Crystal	Space group	System	Method	Remark	Result
HfZr2Ga2	P4/mbm, #127	-	HSE	doubtful: a missing or small moment may come from starting with too little spin, or none	DOS near EF (about ±0.4 eV) 0.827 states/eV per atom
MnFe2Si	Fm-3m	Be substituting for Fe, 25% Be	GGA-PBEsol	-	DOS near EF (about ±0.4 eV) 0.774 states/eV per atom; total spin moment ms of the cell 6.021 μB; max. atomic spin moment ms 2.331 μB
MgY3N	R-3c, #167	-	r²SCAN+D3(BJ)	-	cell volume per atom 22.8 Å³/atom
Ta3Nb2Au(101) surface	P4/mmm, #123	12.6 Å thick	r²SCAN	-	work function 3.59 eV